Calculated properties

In3Se2S2 (space group Imma)
functional: DFT (PBEsol)
volume per atom: 25.3 Å³ per atom

Sr2NH (space group Fd-3m)
functional: DFT (r2SCAN)
volume per atom: 19.7 Å³ per atom

BaPbCa2SbBiS (space group I4mm)
functional: DFT-LDA
volume per atom: 31.8 Å³ per atom

Ba2Mg5Ag5 (space group Pmmm)
functional: SevenNet-0 (machine-learned potential)
volume per atom: 25.1 Å³ per atom

AgRh3Ni3Pt2 (space group Cm)
functional: PET-OMat-S (machine-learned potential)
volume per atom: 13.9 Å³ per atom

V2W (space group P63/mmc)
functional: MACE-MPA-0 (machine-learned potential)
volume per atom: 14.3 Å³ per atom

Sc4TaS2 (space group Cmcm)
functional: OFR2
volume per atom: 19.9 Å³ per atom

Ga3P2As (space group Cc)
functional: MACE-MPA-0 (machine-learned potential)
volume per atom: 21.7 Å³ per atom